Calculated properties

| crystal | symmetry | case | theory | remark | result |
|---|---|---|---|---|---|
| reaction Ti(N(CH3)2)2(Cp)* → Ti(N(CH3)2)2* + (Cp)* on Si/Ti-terminated C54-TiSi2(131) (axes a < b < c) | - | - | harmonic transition-state theory on rev-vdW-DF2 | this method missed its lab check on barriers | log10 of the forward rate constant in s⁻¹ at 200 °C -5.4; log10 of the forward rate constant in s⁻¹ at 300 °C -2.1; log10 of the forward rate constant in s⁻¹ at 400 °C 0.3; log10 of the reverse reaction rate per site in s⁻¹ at unit coverages and 300 °C -10.6 |
| monoclinic ZrO2 | P21/c | Ge on Zr's site next to Sr on Zr's site, in its lowest form at each charge | r²SCAN | not checked against measurements | minimum eigenvalue of the elastic dipole tensor P(q = -2), electron chemical potential at the VBM (positive for a defect that expands the host) 1.0 eV; middle eigenvalue of the elastic dipole tensor, charge state -2, E<sub>F</sub> at the valence band maximum (positive for lattice expansion) 9.1 eV; highest elastic dipole principal value for the defect with charge -2, Fermi level at the top of the valence band (expansion positive) 23.2 eV |
| amorphous ternary oxide containing indium and gallium in a mole ratio of 1 to 5 | - | O atom (bonded to 3 Ga; 3.09 Å from the defect) at interstitial H (charge +1; as a hydroxyl; nearest metals Ga at 2.4 Å, Ga at 2.5 Å, Ga at 2.6 Å, Ga at 2.8 Å and Ga at 3.1 Å) | r²SCAN | such values missed their lab check; a learned potential made the glass; includes a lasting rearrangement of the glass | ¹⁷O C_Q 7.22 MHz; quadrupolar asymmetry parameter η<sub>Q</sub> 0.24 |
| substitutional N at the O site in amorphous Al<sub>2</sub>O<sub>3</sub> between two Ru(0001) electrodes | - | 5.6 Å from the electrode's outer plane at interface 1, in the amorphous Al2O3, at a site bonded to 3 Al, 10.5×10¹³ per cm² | LAK | one site in one model | defect charge state with E<sub>F</sub> aligned to the electrode Fermi level -1 e; Bader electrons gained by the electrode from the defect -0.30; nitrogen Bader charge -2.47 e |
| TiN | Fm-3m | atomic C adsorbate on the (100)-oriented surface, unreconstructed, with the step along [010], on the vicinal (501) surface with terraces 10.5 Å wide, one C per 8.4 Å of step | RPBE on rescaled PBEsol geometries | the same calculation in r2SCAN+rVV10 missed its lab check; a single point with large forces left, so relaxing it would change the energy; the surface rearranges with the guest at the step, so a lower structure may exist | terrace-to-step segregation energy (lowest-energy site on each, positive for enrichment at steps) 1.49 eV; change in step line energy upon C segregation from the terrace to the step edge -173 meV/Å; log10 of the step-to-terrace site occupancy ratio (most stable site of each, dilute Boltzmann estimate at 25 °C) 25.1; log10 of the step-to-terrace site occupancy ratio (most stable site of each, dilute Boltzmann estimate at 200 °C) 15.8; log10 of the step-to-terrace site occupancy ratio (most stable site of each, dilute Boltzmann estimate at 400 °C) 11.1 |
| monoclinic HfO2 | P21/c | In on Hf's site next to interstitial H, charge -1, spin 1/2, about C1 symmetry, nucleus: Hf with 7 O at 2.10 to 2.24 Å and 1 H at 2.38 Å, with the most spin | DD-PBE0 on HSE06 geometries | this charge is never the stable one | spin density integrated over the atom's Voronoi cell 0.296 electrons |
| the reaction Al(CH3CH(CH2)CH3)2* + ZrCpCl3* → Al(CH3CH(CH2)CH3)2Cl* + ZrCpCl2* on Al-terminated D023-ZrAl3(110) | - | - | RPBE//rev-vdW-DF2 | this method puts whole depositions too far uphill | ΔE<sub>rxn</sub> (species adsorbed separately) -0.42 eV |
| the aqueous cleavage of the Sc-N bond of Sc(OH)2(H2O)-NHSc(OH)2(H2O) (a cluster model of ScN) by HF2⁻ | - | 3 further explicit waters, etchant at 1 mol/L, a path on which the metal first binds the new group | ωB97M-V/SMD//B3LYP-D4 | this method missed its lab check; the metal has fewer neighbors than in many solids, so may react far more easily than its film; the metal may hold too few waters; ωB97M-V's barriers on metals are below measured ones; forms with a further bridge, which can be much lower, were left out | gas-phase electronic contribution to the activation free energy at 25 °C 22.0 kJ mol⁻¹; contribution of implicit solvation to the free energy of activation at 25 °C 25.7 kJ mol⁻¹; zero-point energy contribution to the Gibbs free energy of activation at 25 °C -2.8 kJ mol⁻¹; thermal correction to ΔH‡ at 25 °C (ZPE not included) -3.0 kJ mol⁻¹; entropy term (-TΔS) of the free energy barrier at 25 °C 5.1 kJ mol⁻¹ |